Simulation summary

rev-vdW-DF2 gives SiCl$_{2}$ on Si-terminated Mo$_{3}$Si(110) with 4.4 Cl atoms per nm² preadsorbed (simulation cell of 1.35 nm² in the surface plane) a shortest bond from adsorbate Cl to surface Mo of 2.60 Å, a shortest bond from adsorbate Si to surface Si of 2.36 Å, a shortest bond from adsorbate Si to surface Mo of 2.45 Å and a longest Cl-Si bond length within the adsorbate of 2.22 Å.